Sr2MgZn (space group P4/mmm), (110) surface, 8.2 Å film; rMS-RPBEl; vacuum work function: 2.51 eV
rock-salt SnAs(110) (space group No. 225), 16.2 Å thick film; r²SCAN; vacuum work function: 4.67 eV